Simulation summary

formula & space group & functional & remark & result \\
\hline
Ag$_3$S$_3$SeV & R3m & r²SCAN & doubtful & m$_e$* 3.98 m_e \\
Sc2TeSeH2 & P-6m2 & PET-OMat-S (machine-learned potential) & - & Hill shear modulus 57.57 GPa; aggregate Young's modulus Y (VRH) 138.1 GPa; C$_{11}$ 153.1 GPa; C$_{12}$ 37.93 GPa; C$_{13}$ 38.56 GPa; C$_{33}$ 153.2 GPa \\